First-principles data

According to PBEsol, SrYZn (space group P4/nmm) (remark: doubtful) has a resistivity at 300 K of 161.4 μΩ cm.